bare GaN (10-10) substrate, surface Ga atom (bonded to 3 N, and to O of the adsorbate; 0.1 Å below the adsorbate-free surface's top heavy atom) beside intact adsorbed MeOH, adsorbed at a surface density of 1.01 × 10¹⁴ per cm²
functional: PBEsol ΔSCF on r²SCAN+rVV10 geometries
remark: its lab check passed, but had no case like this; at best metastable, as a reacted form is lower
core-level Ga 2p3/2 binding-energy shift (relative to the substrate's own line): 0.48 eV

amorphous InGaZnO4 with a surface OH density of 6.9 nm⁻², Ga atom (in C2H5Ga; bonded to C, and to 3 O of the surface) of the adsorbed product of the step O-H* + O-GaEt2* → (O)2GaEt* + C2H6 (earlier: GaEt3 binds at O-H and loses Et as C2H6), adsorbed at a surface density of 0.86 × 10¹⁴ per cm²
functional: HSE06 ΔSCF on r²SCAN+rVV10 geometries
remark: its lab check passed, but had no case like this; one small patch, and a learned potential made the glass; the surface is metastable, as it has a lower form; the product may have lower forms
core-level Ga 2p3/2 binding-energy shift (relative to the substrate's own line): 0.35 eV

bare (010) β-Ga2O3, Ga atom (in C2H6Ga; bonded to 2 C, and to 2 O of the surface) of reacted GaMe3 (split into C2H6Ga (on O) and CH3 (on Ga)), adsorbed at a surface density of 0.73 × 10¹⁴ per cm²
functional: HSE06 ΔSCF on r²SCAN+rVV10 geometries
remark: not checked against measurements; the surface is metastable, as it has a lower form; other products may be lower
core-level Ga 2p3/2 binding-energy shift (relative to Ga bonded to 3 C in gaseous GaMe3): -0.22 eV

pristine surface of amorphous Al2O3, Ga atom (bonded to 2 C, and to O of the surface) of intact adsorbed GaMe3, adsorbed at a surface density of 0.90 × 10¹⁴ per cm²
functional: PBEsol ΔSCF on r²SCAN+rVV10 geometries
remark: not checked against measurements; one small patch, and a learned potential made the glass; partly dissociated, with a bond stretched by over 18%; at best metastable, as a reacted form is lower
core-level Ga 2p3/2 binding-energy shift (relative to Ga bonded to 3 C in gaseous GaMe3): 0.04 eV

bare In0.5Ga0.5As (110) substrate, surface Ga atom (bonded to 3 As, and to Cl of the adsorbate; 0.6 Å below the adsorbate-free surface's top heavy atom) beside intact adsorbed HfCl4, adsorbed at a surface density of 0.69 × 10¹⁴ per cm²
functional: r²SCAN ΔSCF on r²SCAN+rVV10 geometries
remark: its lab check passed, but had no case like this; the alloy is an ordered stand-in
core-level Ga 2p3/2 binding-energy shift (relative to the substrate's own line): 0.05 eV
initial-state part of the Ga 2p3/2 shift (relative to the substrate's own line): -0.17 eV
final-state (screening) part of the Ga 2p3/2 shift (relative to the substrate's own line): 0.22 eV

bare GaAs (110) substrate, Ga atom (in C4H10Ga; bonded to 2 C, and to 2 As of the surface) of reacted GaEt3 (split into C4H10Ga (on As) and C2H5 (on Ga)), adsorbed at a surface density of 0.74 × 10¹⁴ per cm²
functional: r²SCAN ΔSCF on r²SCAN+rVV10 geometries
remark: not checked against measurements; other products may be lower
core-level Ga 2p3/2 binding-energy shift (relative to Ga bonded to 3 C in gaseous GaEt3): -0.96 eV
initial-state part of the Ga 2p3/2 shift (relative to Ga bonded to 3 C in gaseous GaEt3): 1.26 eV
final-state (screening) part of the Ga 2p3/2 shift (relative to Ga bonded to 3 C in gaseous GaEt3): -2.22 eV